Computed values

At the r²SCAN level, As substituting for Cd in CdO in Fm-3m (1 in 16) shows a lattice constant a of 4.736 Å, a mean distance from the doped site to its 6 nearest neighbours of 2.295 Å and a change in volume per atom of 1.901 %.
At the HSE06 level, the (010) surface plane of monoclinic Ba2MgAl2As4 in C2/m, #12 (6.1 Å thick film) (remark: doubtful: it includes the strain energy of another functional's geometry) shows a surface energy of 0.89 J/m².
At the HSE06 level, the (101) surface plane of tetragonal Mg4SnSb in P4/mmm, #123 (11.8 Å thick film) shows a work function of 2.72 eV.
At the SCAN level, a Na_Li center in cubic Cs2LiTlCl6 in Fm-3m, #225 (on 1 of 4 sublattice sites) (remark: doubtful: it includes the strain energy of another functional's geometry) shows a substitution energy of -0.06 eV.